TiO2:Pb (rutile, 1 Pb_Ti + 1 V_O in 8 f.u.), lowest-energy arrangement identified, zero stress, space group Cm (No. 8), axes of the ideal rutile cell with a ≤ b by PBEsol on r²SCAN+rVV10 geometries (remark: not checked against measurements; the rutile cell is partly reconstructed) → mean Born effective charge of Pb along a 3.91 e, mean Born effective charge of Pb along b 3.91 e, mean Born effective charge of Pb along c 3.03 e, mean Born effective charge of Ti along a 5.53 e, mean Born effective charge of Ti along b 5.53 e, mean Born effective charge of Ti along c 6.36 e
RP-phase Sr3Ti2O7 with 4 Pb_Sr per 2 f.u., lowest arrangement found, stress-free, space group C2/m, the ideal Ruddlesden-Popper cell's axes a ≤ b by PBEsol on r²SCAN+rVV10 geometries (remark: not checked against measurements; functionals give different space groups) → mean Born effective charge of Pb along a 3.74 e, mean Born effective charge of Pb along b 2.94 e, mean Born effective charge of Pb along c 3.36 e, mean Born effective charge of Sr along a 2.61 e, mean Born effective charge of Sr along b 2.61 e, mean Born effective charge of Sr along c 2.96 e